| crystal | space group | theory | phonon frequency ω of the mode with the highest Raman intensity [cm-1] | strongest Raman peak area as % of total spectral area | Raman scattering efficiency of the most intense mode [×10⁻⁹ per cm per sr] | total Raman scattering efficiency [×10⁻⁹ per cm per sr] | average electronic contribution to the dielectric constant |
|---|---|---|---|---|---|---|---|
| Bi2CrO6 | Aea2 | r²SCAN | 888 | 22 | 2200 | 9900 | 6.39 |